crystal & symmetry & case & measured & theory & result \\
\hline
Nb2Cu3Si & P63/mmc & - & - & r2SCAN & cell parameter a 4.887 Å; unit-cell parameter c 7.847 Å \\
MnFe & R-3m & - & - & PBEsol & cell parameter a 2.425 Å; unit-cell parameter c 11.91 Å; density 9.102 g/cm3; average nearest-neighbor distance 2.425 Å; min. internuclear distance 2.425 Å \\
Ca2AgAl7 & C222 & Cd on the Al site (CdAl) (site 4 of 5), 1-in-21 replacement & - & PBEsol & cell parameter a 5.952 Å; cell parameter along the b axis 5.976 Å; unit-cell parameter c 11.51 Å; ⟨d⟩ from the doped site to its 5 NNs 2.691 Å; lattice volume change on a per-atom basis 0.458 % \\
ZnAl2Se4 & I41/amd & Sn on the Al site (SnAl), 1-in-8 replacement & - & r2SCAN & cell parameter a 7.556 Å; unit-cell parameter c 10.69 Å; ⟨d⟩ from the doped site to its 6 NNs 2.764 Å; lattice volume change on a per-atom basis 2.718 % \\
Ag2Te2S & P-1 & Bi on the Te site (BiTe) (next to 3 Ag and 1 Te), 1-in-12 replacement & - & r2SCAN & cell parameter a 4.348 Å; cell parameter along the b axis 7.244 Å; unit-cell parameter c 8.979 Å; ⟨d⟩ from the doped site to its 4 NNs 2.895 Å; lattice volume change on a per-atom basis 0.222 % \\
ZnSnSb2 & I-42d & Na on the Zn site (NaZn), 1-in-8 replacement & - & r2SCAN & cell parameter a 6.333 Å; unit-cell parameter c 12.83 Å; ⟨d⟩ from the doped site to its 4 NNs 2.875 Å; lattice volume change on a per-atom basis 1.903 % \\
InAu2Sb & Pm & Zn substituting for In, 1 in 8 & - & r2SCAN & cell parameter a 4.112 Å; cell parameter along the b axis 3.929 Å; unit-cell parameter c 5.582 Å; ⟨d⟩ from the doped site to its 6 NNs 2.732 Å; lattice volume change on a per-atom basis -0.908 % \\
Ruddlesden–Popper Sr3Ti2O7 & I4/mmm & Mo on the Sr site (MoSr) (12-fold site), with 16.7% molybdenum & - & HSE06 & cell parameter a 3.906 Å; unit-cell parameter c 20.49 Å; lattice volume change on a per-atom basis 1.654 % \\
BaPbOsO6 & P312 & - & - & r2SCAN & cell parameter a 5.687 Å; unit-cell parameter c 5.452 Å \\
A15 Mo3Pt & Pm-3n & - & a = 4.989 Å (A15) & r2SCAN & cell parameter a 4.989 Å; density 12.91 g/cm3; average nearest-neighbor distance 2.568 Å; mean bond length at the Mo site for 14-fold coordination 2.899 Å \\
2H-MoTe2 & P63/mmc & Sc on the Mo site (ScMo), 1-in-8 replacement & - & r2SCAN+rVV10 & cell parameter a 3.594 Å; unit-cell parameter c 14.11 Å; ⟨d⟩ from the doped site to its 6 NNs 2.836 Å; lattice volume change on a per-atom basis 2.477 % \\
Ba3NiO4 & R-3c & Na on the Ba site (NaBa), 1-in-12 replacement & - & r2SCAN & cell parameter a 7.815 Å; unit-cell parameter c 16.57 Å; ⟨d⟩ from the doped site to its 7 NNs 2.850 Å; lattice volume change on a per-atom basis -0.979 % \\
CdI2-type PdTe2 & - & Fe on the Pd site (FePd), 1-in-9 replacement & - & r2SCAN & cell parameter a 4.041 Å; unit-cell parameter c 5.233 Å; ⟨d⟩ from the doped site to its 6 NNs 2.553 Å; lattice volume change on a per-atom basis -1.194 % \\
Nb2MoReS8 & Imm2 & Cl on the S site (ClS) (site 3 of 4), 1-in-16 replacement & - & r2SCAN+D3(BJ) & cell parameter a 3.274 Å; cell parameter along the b axis 24.15 Å; unit-cell parameter c 5.613 Å; ⟨d⟩ from the doped site to its 3 NNs 2.544 Å; lattice volume change on a per-atom basis 0.344 % \\
NbMoF6 & P4/mmm & - & - & r2SCAN & cell parameter a 5.804 Å; unit-cell parameter c 4.089 Å; density 3.652 g/cm3; average nearest-neighbor distance 2.046 Å; mean bond length at the Nb site for 6-fold coordination 2.047 Å \\
Cs4RbCuO2Se & P4/mmm & Ba on the Rb site (BaRb), 1-in-4 replacement & - & r2SCAN & cell parameter a 5.943 Å; unit-cell parameter c 8.974 Å; ⟨d⟩ from the doped site to its 2 NNs 2.512 Å; lattice volume change on a per-atom basis 0.124 % \\